Calculated properties

We ran DFT (r2SCAN) on Mg1 Sc1 Sn1 in No. 129 and found that its states at Fermi level with spin-orbit coupling is 0.51 per eV per atom.